[r2SCAN+rVV10//rev-vdW-DF2] reaction TiCpCl3* → Ti(cyclo[CCHCHCHCH])Cl3* + H* on Si-terminated C54-TiSi2(111) precovered with 13.9 H per nm², 1.36 nm² of surface per periodic cell (remark: the same calculation in rev-vdW-DF2 missed its lab check on clean surfaces' barriers; the surface itself rearranges; the layer rearranges into a higher form than its reference, and a lower one may exist; may include a further rebuilding of the surface; no saddle was found on the path): E_max(proposed path) − E(adsorbed reactant) = 1.52 eV, apparent barrier along the proposed path, referenced to the gas-phase reactant = 0.92 eV, ΔE_max of the proposed path (covered − clean surface, gas-phase reference) = 0.49 eV
[r²SCAN] wurtzite aluminum nitride, C_{Al} defect, charge +2, Cs symmetry, local vibrational mode: the 3rd highest of 3, mostly of atoms other than the defect's C (remark: may lie within the host's longitudinal optical band): wave number within the harmonic approximation = 929 cm^-1